Simulation summary

| Crystal | Symmetry | lab value | Functional | Result |
|---|---|---|---|---|
| ReAsS | Pmn2_1, no. 31 | - | DFT-r2SCAN | density 9.89 g/cm³; energy above competing phases 106 meV/atom; cohesive energy 4.77 eV/atom; states at Fermi level 0.03 per eV per atom |
| T′-CuPr2O4 | I4/mmm, no. 139 | - | r²SCAN+U+rVV10 | density 6.98 g/cm³; energy above competing phases -15 meV/atom |
| CsSb | Cmcm, no. 63 | CsSb (P212121): density = 4.58 g/cm³ (X-ray) | HSE06+D3 | density 4.93 g/cm³; energy above competing phases 30 meV/atom |
| Zr4Li3O2 | P-3m1, no. 164 | - | DFT-r2SCAN | density 4.35 g/cm³; energy above competing phases 114 meV/atom; cohesive energy 4.91 eV/atom; states at Fermi level 0.36 per eV per atom |
| AlFeGe2O7 | P-1, no. 2 | - | r²SCAN+U | density 5.43 g/cm³; energy above competing phases 43 meV/atom |
| Ni15O16 | I4/mmm, no. 139 | - | r²SCAN+U | density 6.54 g/cm³; energy above competing phases 25 meV/atom |
| Pd3AsS5 | P2_1/c, no. 14 | - | DFT-r2SCAN | density 4.70 g/cm³; energy above competing phases 42 meV/atom; cohesive energy 3.65 eV/atom |
| NbTaHfC3 | Imm2, no. 44 | - | DFT-PBEsol | density 11.92 g/cm³; energy above competing phases 11 meV/atom; states at Fermi level 0.29 per eV per atom |
| Sn7Ga31MoSb16AsTe8 | Cm, no. 8 | - | r²SCAN+rVV10 | density 5.52 g/cm³; energy above competing phases 83 meV/atom; cohesive energy 3.15 eV/atom; states at Fermi level 0.00 per eV per atom |
| Bi23MoAs8Te24 | Cm | - | r²SCAN+rVV10 | density 7.66 g/cm³; energy above competing phases 105 meV/atom; cohesive energy 2.78 eV/atom |
| Au7Cu11Si2 | Cm, no. 8 | - | DFT-r2SCAN | density 12.90 g/cm³; energy above competing phases 34 meV/atom; cohesive energy 3.83 eV/atom; states at Fermi level 0.29 per eV per atom |
| Hg3Rh5Fe2Mn2 | Pmmm, no. 47 | - | DFT-r2SCAN | density 11.51 g/cm³; energy above competing phases 51 meV/atom; cohesive energy 3.91 eV/atom; states at Fermi level 0.50 per eV per atom |
| Ti3C | P-3m1, no. 164 | - | DFT-r2SCAN | density 4.52 g/cm³; energy above competing phases 52 meV/atom; cohesive energy 5.93 eV/atom; states at Fermi level 0.61 per eV per atom |
| Si3O11P2 | P-3c1, no. 165 | - | r²SCAN+rVV10 | density 2.64 g/cm³; energy above competing phases 23 meV/atom; cohesive energy 6.03 eV/atom |
| Al2CuLiGe4N8 | P1, no. 1 | - | DFT-r2SCAN | density 5.04 g/cm³; energy above competing phases 31 meV/atom; cohesive energy 4.76 eV/atom |
| AlHgAg | P-3m1, no. 164 | - | DFT-r2SCAN | density 9.82 g/cm³; energy above competing phases 68 meV/atom; cohesive energy 2.27 eV/atom; states at Fermi level 0.25 per eV per atom |
| ZrCl2 | P-1 | - | r²SCAN+rVV10 | density 3.80 g/cm³; energy above competing phases 77 meV/atom; cohesive energy 4.83 eV/atom |
| MoVTlO6 | P-1, no. 2 | - | DFT-PBEsol | density 5.47 g/cm³; energy above competing phases 8 meV/atom |
| Nb3Zr13N16 | Pm-3m, no. 221 | - | DFT-PBEsol | density 7.59 g/cm³; energy above competing phases 37 meV/atom; states at Fermi level 0.34 per eV per atom |
| Mo5O12 | P213 | - | r²SCAN+U | density 3.43 g/cm³; energy above competing phases 13 meV/atom |
| TiTe2 | P63mc | TiTe2 (P-3m1): density = 6.24 g/cm³, cohesive energy = 3.84 eV per atom (heats of formation) | r²SCAN+rVV10 | density 6.03 g/cm³; energy above competing phases 7 meV/atom; cohesive energy 4.13 eV/atom; states at Fermi level 0.45 per eV per atom |
| Bi2CaO5 | Pbca, no. 61 | - | DFT-r2SCAN | density 7.27 g/cm³; energy above competing phases 8 meV/atom; cohesive energy 4.28 eV/atom |
| Sr2Pd12P7 | P-3 | - | DFT-r2SCAN | density 8.22 g/cm³; energy above competing phases 24 meV/atom; cohesive energy 4.33 eV/atom; states at Fermi level 0.54 per eV per atom |
| ZnCdCa3As2S2 | R3m, no. 160 | - | r²SCAN+rVV10 | density 4.17 g/cm³; energy above competing phases 39 meV/atom; cohesive energy 3.93 eV/atom |
| PaSr2N3 | C2/m, no. 12 | - | DFT-r2SCAN | density 7.15 g/cm³; energy above competing phases -109 meV/atom; cohesive energy 5.55 eV/atom |
| D022 Ga3Hf | I4/mmm, no. 139 | - | DFT-r2SCAN | density 9.59 g/cm³; energy above competing phases -37 meV/atom; cohesive energy 4.13 eV/atom; states at Fermi level 0.24 per eV per atom |
| Na3C26(BH4)2 | P3 | - | r²SCAN+rVV10 | density 1.84 g/cm³; energy above competing phases 11 meV/atom; cohesive energy 6.14 eV/atom; states at Fermi level 0.07 per eV per atom |
| NiVTa | Cmcm, no. 63 | - | DFT-r2SCAN | density 11.58 g/cm³; energy above competing phases 29 meV/atom; cohesive energy 5.96 eV/atom; states at Fermi level 0.88 per eV per atom |
| chalcopyrite CuBSe2 | I-42d, no. 122 | - | DFT-r2SCAN | density 5.71 g/cm³; energy above competing phases 42 meV/atom; cohesive energy 3.97 eV/atom |
| LiSr3AlSb2Se2 | P2/m | - | r²SCAN+rVV10 | density 4.47 g/cm³; energy above competing phases 5 meV/atom; cohesive energy 3.96 eV/atom |
| Ti3Co2 | P4/mmm | - | DFT-r2SCAN | density 6.17 g/cm³; energy above competing phases 16 meV/atom; cohesive energy 5.01 eV/atom; states at Fermi level 0.71 per eV per atom |
| Ga2Pt4Cr | P2/m, no. 10 | - | DFT-r2SCAN | density 15.61 g/cm³; energy above competing phases 73 meV/atom; cohesive energy 5.07 eV/atom; states at Fermi level 0.40 per eV per atom |